Task: estimate the GGA-PBEsol result for a Cr substitutional on Zn (CrZn) in wurtzite ZnO (q = +1, 3 unpaired spins) (remark: the force constants are rough; sensitive to a small gap between the defect's levels).
Answer: on-site IFC of Cr (softest axis) 18.4 eV/Å², on-site force constant of Cr along the intermediate principal axis 18.7 eV/Å² and on-site force constant of Cr along the stiffest direction 22.3 eV/Å²